{"formula": "wurtzite zinc(II) oxide", "case": "P_O, neutral charge state with 1 unpaired electron", "xc": "HSE06", "P self-force constant along the softest principal axis [eV/Å²]": 9.3, "middle eigenvalue of the on-site force-constant matrix of P [eV/Å²]": 11.8, "P self-force constant along the stiffest principal axis [eV/Å²]": 13.3}
{"formula": "rock-salt magnesia", "case": "P_i, net charge +3 e", "xc": "r²SCAN", "P self-force constant along the softest principal axis [eV/Å²]": 37.1, "middle eigenvalue of the on-site force-constant matrix of P [eV/Å²]": 37.1, "P self-force constant along the stiffest principal axis [eV/Å²]": 50.7}